Calculated properties

Crystal & Functional & Remark & Enthalpy of reaction at 298 K [kJ mol⁻¹] \\
\hline
gas-phase ligand exchange between AlH$_2$(CH$_3$) and SiH$_4$ to form AlH$_3$ and SiH$_3$CH$_3$ & CCSD(T)//ωB97X-D3(BJ) & not checked against measurements & 3.9 \\